Calculated properties

Q: What does ωB97X-D3(BJ) give for gaseous CF2BrI⁻ (doublet, anion of: bromodifluoroiodomethane)?
A: The zero-point energy is 0.255 eV, the minimum harmonic frequency ω$_{min}$ is 52 cm^-1 and the highest ν$_{harm}$ is 1083 cm^-1.